Simulation summary

Hf4ZrN4 (I4/m), substitutional W on the Hf site (WHf), 1 out of 16 / DFT-PBEsol / density of states N(E) averaged over approximately EF ± 0.4 eV: 0.383 states/eV per atom
RbNa2Au3Bi2 (R-3m) / HSE12 / atomic volume: 28.7 Å3/atom
Fe2Pd8Au (C2/m) / DFT-HSE06 (remark: doubtful: it includes the strain energy of another functional's geometry) / formation energy from the elements: -0.30 eV/atom
BaIr4Si4 (I4/m), Sb substituting for Si, 1 in 12 / SevenNet-l3i5 (machine-learned potential) / energy of substitution: 1.65 eV
ordered ReS0.5Se1.5 (P-1), substitutional P on the Se site (PSe) (site 2 of 3), 1 out of 18 / r2SCAN+D3(BJ)-ATM / energy of substitution: 1.18 eV
Pd15AgSn4 (P4/mmm) / r2SCAN+SOC / density of states N(E) averaged over approximately EF ± 0.4 eV: 0.595 states/eV per atom
Sc2AgGa (P4/mmm) / r2SCAN+SOC / formation energy from the elements: -0.50 eV/atom
Mo6Ag (Fmmm), (010) surface, 11.0-Å-thick slab / r2SCAN+D3(BJ)-ATM / E_vac − EF: 4.55 eV
MgScGa (F-43m), (110) surface, 9.0 Å film / DFT-HSE06 / calculated energy band gap: 0.44 eV
CrIr3 (Pmmn), (001) surface, 9.3-Å-thick slab / DFT-r2SCAN / density of states N(E) averaged over approximately EF ± 0.2 eV: 1.276 states/eV per atom
In5GaSb6 (C2), (100) surface, 6.8 Å film / r2SCAN+D4 / calculated minimum direct band gap: 0.516 eV
3R-CaGe2 / r2SCAN+rVV10 (remark: doubtful: it includes the strain energy of another functional's geometry) / formation energy from the elements: -0.56 eV/atom
Rb2CrF5 (P4/mmm), substitutional S on the F site (SF) (2-fold site), 1 out of 20 / DFT-PBEsol (remark: doubtful) / total spin moment ms of the cell: 0.458 μ_B / maximum site-projected spin moment: 2.453 μ_B
Ag2HgSI2 (Cmc21), (100) surface, 13.6-Å-thick slab / DFT-HSE06 / ionization energy: 6.57 eV
CoC4N6 (P42/mnm) / rev-vdW-DF2 (remark: doubtful) / reflectance (589 nm): 18.03 % / optical constant n at 589 nm: 2.448 / optical extinction coefficient at a wavelength of 589 nm: 0.239 / optical constant n at 193 nm: 1.461 / optical extinction coefficient at a wavelength of 193 nm: 0.802
Y9Al3N2 (P-3m1) / DFT (LDA) / density of states N(E) averaged over approximately EF ± 0.4 eV: 0.670 states/eV per atom
GdNi4Ge (Cmmm) / DFT-HSE06 / atomic volume: 14.0 Å3/atom
InAl5As6 (C2) / r2SCAN+D4 / atomic volume: 23.5 Å3/atom
IrAlO4 (I41md), neutral missing Ir atom (VIr), 48-atom host supercell, chemical potentials taken from the elemental phases / DFT-HSE06 (remark: doubtful: it includes the strain energy of another functional's geometry) / E_form: 10.00 eV
MgAuIn (F-43m), substitutional Sn on the In site (SnIn), 1 out of 16 / DFT-PBEsol (remark: doubtful) / energy of substitution: -0.27 eV
skutterudite YRu4P12 / DFT-r2SCAN / atomic volume: 15.3 Å3/atom
Sc2SiGeO7 (Imma) / DFT-HSE06 (remark: doubtful: it includes the strain energy of another functional's geometry) / Sc2Si2O7–Sc2Ge2O7 mixing energy (Fd-3m endmembers as reference): 2.071 meV per atom
Nb4InSiC2 (P-6m2), neutral missing Nb atom (VNb) (site 2 of 2), 32-atom host supercell, chemical potentials taken from the elemental phases / DFT-HSE06 (remark: doubtful: it includes the strain energy of another functional's geometry) / E_form: 3.63 eV
Zr2CoGa3 (P63/mmc) / DFT-PBEsol / density of states N(E) averaged over approximately EF ± 0.4 eV: 0.935 states/eV per atom / shear modulus (VRH average): 85.32 GPa / Hill-averaged Young's modulus: 213.8 GPa / elastic stiffness constant C11: 242.9 GPa / elastic stiffness constant C12: 89.86 GPa / elastic stiffness constant C13: 90.36 GPa
TiRuAgAl (I-4m2), (100) surface, 7.5-Å-thick slab / PET-OMAD-S (machine-learned potential) / specific surface energy: 1.81 J m-2
Li4SrBi2 (R-3m) / PET-MAD-S 1.6 (machine-learned potential) / atomic volume: 24.6 Å3/atom
Zn2In2O5 (R3m), (11-20) surface, 6.9 Å film / r2SCAN+D3(BJ)-ATM / ionization energy: 5.85 eV
ZrTi2SnS8 (P3m1), neutral Sn-on-S antisite (SnS) (site 1 of 8), 36-atom host supercell, chemical potentials taken from the elemental phases / r2SCAN+D3(BJ) / E_form: 1.73 eV
HfZrS2Se2, sheet / DFT-HSE06 / CBM depth below vacuum: 4.97 eV
Cu2MoCl6, sheet / DFT-PBEsol / maximum site-projected spin moment: 1.509 μ_B
Y3Sb2Se (P-3m1), substitutional P on the Se site (PSe), 1 out of 4 / r2SCAN+SOC / density of states N(E) averaged over approximately EF ± 0.4 eV: 0.258 states/eV per atom
Rb2Cd2SSe2 (C2/m), (110) surface, 8.1-Å-thick slab / AM05 / CBM depth below vacuum: 1.95 eV